{"formula": "bare (10-10)-oriented AlN surface", "case": "ordered monolayer of the carboxylic acid C13H10O2 (R-COOH → RCOO* + H*, R = biphenyl-4-yl, H* on a surface anion), molecules packed at 3.24 per nm², 1 to a cell", "xc": "BEEF-vdW on rev-vdW-DF2 geometries", "remark": "this kind of calculation missed its lab check; such changes were mostly too negative", "surface-dipole contribution to the work function change on coating (vacuum-level step, no band bending) [eV]": -1.75}
{"formula": "bare RuAl(110)", "case": "ordered monolayer of the phosphonic acid C12H11O3P (R-PO(OH)2 → RPO3H* + ½ H2, R = biphenyl-4-yl), 3.99 molecules per nm², 2 per cell", "xc": "rev-vdW-DF2", "remark": "this kind of calculation missed its lab check; r2SCAN+rVV10's magnetism here may be an artefact; such changes were mostly too negative", "work function shift ΔΦ on coating [eV]": -2.25}